Within r2SCAN, substitutional N on the O site in α-quartz SiO$_2$ (total magnetization (μB): 1 for q = 0, 0 for q = -1) (remark: such values missed their lab check) is found to have an emission FWHM at 0 K for electron capture in charge state 0 of 0.72 eV and a FWHM at 0 K of the luminescence from hole capture by a centre of charge -1 of 0.68 eV.

Within HSE06 ΔSCF on r2SCAN geometries, an In atom (neighbours O at 2.05, 2.10, 2.14, 2.25 and 2.29 Å; H at 1.97 Å; nearest metal Ga at 2.96 Å; 1.97 Å from the defect) at an O vacancy holding two H (charge 0; as two H on metals; the missing O was bonded to 3 In and 1 Zn; nearest metals Zn at 1.9 Å, In at 2.2 Å, In at 2.2 Å, In at 2.3 Å and Ga at 3.1 Å) in amorphous InGaZnO$_4$ quenched at 3 K/ps (remark: not checked against measurements; a learned potential made the glass) is found to have an In 3d BE shift vs. mean In BE of the defect-free film of -0.32 eV.

HfO$_2$:Zr in the polar orthorhombic phase at 25% cation substitution, the dopants filling adjacent (100) cation planes in turn (Hf$_{24}$Zr$_8$O$_{64}$ supercell, zero stress) was studied in r2SCAN+rVV10, where its average QTAIM atomic charge of Zr equals 2.69 e, its average QTAIM atomic charge of Hf equals 2.73 e and its average QTAIM atomic charge of O equals -1.36 e.

Within HSE06 ΔSCF on r2SCAN+rVV10 geometries, a surface Hf atom (bonded to 6 O, and to F of the adsorbate; 1.2 Å below the adsorbate-free surface's top heavy atom; one of 3 alike) beside reacted MoF6 (split into F5Mo (on Hf and O) and F (on Hf)) on bare monoclinic-phase HfO$_2$ ($\bar{1}$11) substrate (coverage 0.76 × 10¹⁴ cm⁻²) (remark: its lab check passed, but had no case like this; its calibration, in a metal, may not carry over; other products may be lower; less sure for a transition metal in a compound) is found to have a Hf 4f7/2 core-level binding energy (CLBE, from the surface's pre-adsorption vacuum level, aligned to one measured peak) of 21.61 eV.

the reaction Ru(CH3C(O)CHC(CH2)O)(acac)2* → Ru(acac)2* + CH3C(O)CHC(CH2)O* on Ru(0001) precovered with 15.7 Si per nm² (1.59 nm² cell, acac: acetylacetonate) was studied in rev-vdW-DF2 (remark: the search may have missed a lower arrangement of the layer), where its Ru-O bond length in the transition state (breaking bond) equals 2.75 Å, its imaginary frequency of the transition state (magnitude, rigid slab) equals 63 cm⁻¹, its transition-state net Bader charge of the adsorbate equals -4.43 e and its ZPVE correction to the forward barrier height equals -0.02 eV.

Within r2SCAN+rVV10, a parallel bilayer of H-MoTe2 in AbA BcB stacking (sites lettered from the bottom, anions in capitals) (remark: not checked against measurements) is found to have an absolute K-point VBM position (referenced to the vacuum above) of -5.074 eV, a layer-resolved VBM weight (layer 1, numbered bottom to top) of 1 %, a layer-resolved VBM weight (layer 2, numbered bottom to top) of 99 %, a conduction band edge at K with respect to the vacuum level above the slab of -3.940 eV, a layer 1 contribution to the CBM (layers counted from the bottom) of 100 % and a layer 2 contribution to the CBM (layers counted from the bottom) of 0.00 %.

gaseous ZnMe(SMe) (name: (methanethiolato)(methyl)zinc) was studied in ωB97X-D3(BJ), where its ZPE equals 2.038 eV.

Within r2SCAN+rVV10, a parallel bilayer of Bi2Se3 on InSe in AbbA CaBcA stacking (atomic planes listed from the bottom, A/B/C for anions, layers strained to share one in-plane unit cell) (remark: not checked against measurements) is found to have an energy relative to AbbA BcAbC stacking of -2.19 meV per unit cell, an interlayer distance between facing atomic planes of 3.006 Å, a ΔV (top vacuum − bottom vacuum) of -0.5 mV, an in-plane rigid-layer mode frequency of 12.0 cm⁻¹, an interlayer breathing mode frequency in the rigid-layer approximation of 21.2 cm⁻¹ and a transferred electron density Δn (bottom layer → top layer) of 0.52 ×10¹² cm⁻².

Within ωB97M-V//r2SCAN+rVV10, AlMe3 adsorbed on bare β-Si3N4(0001) (coverage 0.67 × 10¹⁴ cm⁻², molecular state) (remark: not checked against measurements; counts from the monomer, though the vapour can be largely dimers; the surface is metastable, as it has a lower form; at best metastable, as a reacted form is lower in r2SCAN+rVV10) is found to have an adsorption energy, defined as E(adsorbate/surface) − E(surface) − E(free adsorbate) of -2.86 eV.

Within r2SCAN-D4/SMD//B3LYP-D4, the aqueous oxidation of the Si-Ge bond of Si(GeH3)(OH)2-GeH3 (a cluster model of SiGe) by Cl2 (3 further explicit waters, etchant at 1 mol/L, one-step oxidation) (remark: this method missed its lab check) is found to have a Gibbs free energy of association of the separated reactants into the reactant complex at 25 °C of 15.7 kJ mol⁻¹, a ΔG$_{TS}$ vs. isolated reactants (Si–Cl + Ge–Cl formation, Si–Ge + Cl–Cl scission, T = 25 °C) of 41.1 kJ mol⁻¹ and a ΔG(separated reactants → product complex) at 25 °C of -355.2 kJ mol⁻¹.

Within r2SCAN+rVV10, the reaction O-H* + MoCl5 → O-MoCl4* + HCl at a full inhibitor layer of ethanethiol (bound by EtSH + OH* → C2H5S* + H2O; 4.5 per nm²) on amorphous Al$_2$O$_3$ with 7.2 OH/nm² (simulation cell cross-section 1.11 nm²) (remark: an unconfirmed saddle; one patch of a glass that a learned potential made; the slab has a lower form) is found to have a reacting H···Cl separation at the transition state of 1.50 Å, a reacting Mo···O separation at the transition state of 1.92 Å, a reacting O···H separation at the transition state of 1.27 Å and a reacting Mo···Cl separation at the transition state of 2.97 Å.

Within r2SCAN+rVV10, tetragonal (P42/nmc) Hf$_{0.5}$Zr$_{0.5}$O$_2$:Sb with Sb at a cation-site fraction of 6.25% and compensating V_O at an O-site fraction of 1.56% (relaxed lattice parameters and positions (zero stress), one Hf$_{15}$Zr$_{15}$Sb$_2$O$_{63}$ SQS, no configurational averaging) (remark: the tetragonal cell is distorted, and is tetragonal only on average) is found to have a mean Born charge of antimony of 4.29 e, a mean Born charge of hafnium of 5.30 e, a mean Born charge of zirconium of 5.39 e and a mean Born charge of oxygen of -2.68 e.